{"formula": "BiSbO3", "sg": "P21", "xc": "r2SCAN meta-GGA", "remark": "doubtful: it includes the strain energy of another functional's geometry", "heat of formation [eV/atom]": -1.4}